LaTa2Ru3 (space group P4/mmm), (110) surface, 6.6 Å film / HSE06 (remark: doubtful: it includes the strain energy of another functional's geometry) / specific surface energy: 2.17 J m⁻²